DFT results

- KFeCl4 (P-1): r2SCAN+U+rVV10 density 2.32 g/cm³, decomposition energy (negative if stable) 13 meV per atom
- Tl2Pt3Se4 (P2/m, #10): r2SCAN+rVV10 density 10.34 g/cm³, decomposition energy (negative if stable) 76 meV per atom, energy of cohesion 4.15 eV/atom
- Cu2TiSn (Fm-3m, #225): DFT-r2SCAN formation energy -0.1 eV/atom
- Y2OCl4 (P2_1/m, #11): r2SCAN+rVV10 density 3.77 g/cm³, decomposition energy (negative if stable) 44 meV per atom, energy of cohesion 5.40 eV/atom
- Li5Ni2NbO8 (Pc): DFT-r2SCAN formation energy -2.1 eV/atom
- KFeSe2 (C2/c, #15): r2SCAN+rVV10 magnetization M 0.0 μ_B/atom
- Mn2WBr7 (P2, #3): r2SCAN+U+rVV10 maximum atomic magnetic moment μ_max 4.55 Bohr magnetons, magnetization 0.00 T, magnetic energy difference ΔE = E_other − E_FM (lowest-energy other order) -137 meV per magnetic atom
- CsSiF5 (Pnma, #62): DFT-r2SCAN density 3.75 g/cm³, energy of cohesion 4.77 eV/atom
- Na2CoO3 (Cmc2_1, #36): r2SCAN+U density 3.02 g/cm³, decomposition energy (negative if stable) 64 meV per atom
- MgTaBO5 (C2/c): DFT-PBE volume 11 Å^3/atom
- GdYB4C4 (P4/m): DFT-r2SCAN bulk modulus B_0 183 GPa
- Y2ZnTiO6 (Pmmn, #59): r2SCAN+U magnetization M 0.0 μ_B/atom
- Pt2ZrSi (Cmcm, #63): DFT-r2SCAN magnetization M 0.0 μ_B/atom
- Ba(OH)F·H2O (Cm, #8): r2SCAN+rVV10 formation energy -2.0 eV/atom
- A-site-ordered perovskite CaPd3V4O12: DFT-r2SCAN magnetization M 0.2 μ_B/atom
- CsW2Cl7 (P4_2/mmc, #131): r2SCAN+U formation energy -1.3 eV/atom